formula  symmetry  case  functional  result
Pb2Zr2O7  Imma, no. 74  nonmagnetic calculation  r2SCAN  density 7.62 g/cm³; cohesive energy 5.71 eV/atom
ordered In0.25Ga0.75Sb0.75As0.25(230) surface  Pmn21, no. 31  -  r2SCAN  surface energy 0.46 J/m2
K3Na3LiAl3Ge2O12  P1, no. 1  -  r2SCAN  hole self-trapping energy 1.40 eV; depth of the self-trapped hole's level 3.00 eV
K2AlF5  P4/mmm, no. 123  -  r2SCAN  shear modulus 18 GPa; Young's modulus 45 GPa
Y3ScO6  Ia-3, no. 206  -  HSE06  formation energy -3.70 eV/atom
Sc2Co3Ge  P63/mmc, no. 194  -  r2SCAN  net magnetic moment 0.59 μB/atom
ScIn2F7  Cm, no. 8  -  r2SCAN  density 4.64 g/cm³; energy above competing phases 13 meV/atom; cohesive energy 4.69 eV/atom
Nb2MoO6(SO4)2  R-3, no. 148  -  r2SCAN+rVV10  shear modulus 39 GPa; Young's modulus 92 GPa